Computed values

crystal	space group	theory	remark	energy of mixing from Ca3NAs and Ca3NP in the Pnma structure [meV/atom]
AsCa6N2P	Pmn2_1	rev-vdW-DF2	doubtful: it includes the strain energy of another functional's geometry	2.120